First-principles data

With r2SCAN+rVV10, we obtain for CsCr5Te8 [C2/m] an avg. Bader charge (Cs) of 0.78 e, an avg. Bader charge (Cr) of 1.00 e and an avg. Bader charge (Te) of -0.72 e.
With r2SCAN+rVV10, we obtain for Bi4U3 [I-43d, #220] an avg. Bader charge (U) of 1.40 e and an avg. Bader charge (Bi) of -1.05 e.
Calculations on CuO14P4Ru2 [P-1, #2] with hybrid DFT (HSE06) yield a calculated E_g of 0.45 eV.
With DFT (r2SCAN), we obtain for AuNa4Tl [Fmmm, #69] an unscreened plasma energy of the conduction electrons of 3.87 eV, a minimum unscreened plasma energy over polarizations of 3.02 eV, an energy of the lowest plasmon mode of 8.50 eV, a −Re(ε)/Im(ε) at a wavelength of 633 nm of 0.87, an absorptance averaged over the solar spectrum in the opaque limit of 31 % and a luminous transmittance of a 10 nm thick film of 37 %.
With DFT (r2SCAN), we obtain for Pd5RuSc6 [Cmmm, #65] (remark: metallic, and in good metals electrons carry most of the heat) a bulk/shear modulus ratio of 3.28, a v_l of 5.00 km/s, a shear-wave speed c_s of 2.33 km/s, a Debye-averaged speed of sound of 2.62 km/s, a θ_Debye of 300 K and a theoretical minimum κ_L of 0.80 W/m·K.
Calculations on CrCoAl12 [Amm2] with DFT (r2SCAN) yield a plasma frequency ω_p of 2.71 eV, a v_F,rms of 4.41 ×10⁵ m/s, a ρ·λ of 32.1 ×10⁻¹⁶ Ω m², a minimum plasma frequency of 2.04 eV, a largest principal plasma frequency of 3.66 eV and a ρ_0λ along the best axis of 18.8 ×10⁻¹⁶ Ω m².
Calculations on Ni3Cu [R-3m] with DFT (r2SCAN) yield an optical dielectric constant (real part, 633 nm) of -12 and an ε″(633 nm) of 15.
Calculations on AgSnTb [P63mc, #186] with hybrid DFT (HSE06) (remark: 4f levels left out) yield a calculated E_g of 0.00 eV.
With DFT (r2SCAN), we obtain for TaW5Mo3 [P-1] a worst-axis ρ_0λ of 11.6 ×10⁻¹⁶ Ω m².
Calculations on CDyRh3 [Pm-3m, #221] with DFT (r2SCAN) yield an elastic stiffness C11 of 332 GPa, an elastic stiffness C12 of 159 GPa and an elastic stiffness C44 of 81.2 GPa.
Calculations on Al5Ni3Y2 [Cmc21, #36] with DFT (r2SCAN) yield a CIELAB lightness L* of 77, an a* value of 1, a colour coordinate b* of -1 and a colour coordinate C* (CIELAB) of 1.
Calculations on FNpSe2Tl [P21/m, #11] with r2SCAN+rVV10 yield a n(Tl 6s) per atom summed over filled states of 1.9, a thallium 6s band centre (filled states only, valence band top at zero) of -3.74 eV, a n(Tl 6p) per atom summed over filled states of 0.7, a thallium 6p band centre (filled states only, valence band top at zero) of -3.07 eV, a n(Np 6d) per atom summed over filled states of 1.9 and a neptunium 6d band centre (filled states only, valence band top at zero) of -2.88 eV.
With r2SCAN+rVV10, we obtain for Bi5La2Sn [Cmmm, #65] a bulk elastic modulus of 58 GPa.
Calculations on Cu15Sr2Zn2 [R-3m, #166] with DFT (r2SCAN) yield a n(Cu 3d) per atom summed over filled states of 9.8, a mean energy of the filled copper 3d states measured from the Fermi level of -3.12 eV, a n(Zn 3d) per atom summed over filled states of 10 and a mean energy of the filled zinc 3d states measured from the Fermi level of -7.74 eV.
Calculations on As2Bi2Sc5 [Cmce, #64] with DFT (r2SCAN) yield a worst-axis ρ_0λ of 46.7 ×10⁻¹⁶ Ω m² and a charge-current spin polarization P_j of 36 %.
With r2SCAN+U, we obtain for FePaOsO6 [C2/c] an electric field gradient (EFG) V_zz at iron nuclei of 17.2 ×10²¹ V/m² and a η_Q(Fe) of 0.17.
With r2SCAN+rVV10, we obtain for MnCr3Te8 [R-3m] a local magnetic moment on Mn of 3.50 μ_B and a local magnetic moment on Cr of 2.97 μ_B.
Calculations on Ru-99 Mossbauer data on Co3Ru [P63/mmc, #194] with DFT (r2SCAN) yield a Ru isomer shift relative to Ru metal of -0.12 mm/s, a Ru quadrupole coupling constant of -0.07 mm/s, an electric field gradient (EFG) V_zz at ruthenium nuclei of -0.87 ×10²¹ V/m² and a η_Q(Ru) of 0.00.
With DFT (r2SCAN), we obtain for H6NaNiY [F-43m, #216] a formation energy of -0.40 eV/atom.
Calculations on In2Sr2Zn15 [R-3m, #166] with DFT (r2SCAN) yield a volume of 17.4 Å³/atom.
With r2SCAN+rVV10, we obtain for C6H4BF3N2Se [P-1] a formation energy of -0.66 eV/atom.
Calculations on C7H7Cl2CuNO [P-1] with r2SCAN+rVV10 shifted to the HSE06 gap yield a static index of refraction (electronic only) of 1.82, an ε_∞ of 3.30, a refractive index at a wavelength of 589 nm of 1.87, a long-wavelength Δn of 0.316, a Δn at 589 nm of 0.354 and an Abbe value of 20.
Calculations on AgIn3Se8Sn2 [R3m, #160] with r2SCAN+rVV10 yield a worst-axis ρ_0λ of 83.9 ×10⁻¹⁶ Ω m².
Calculations on Br5Ca2Cs3I2 [I4/mmm, #139] with r2SCAN+rVV10 yield a rigidity modulus of 8.1 GPa, an E-modulus of 21.2 GPa, a ν of 0.31, a density of 3.90 g/cm3, a bulk modulus (K) of 18.6 GPa and a universal anisotropy of 3.2.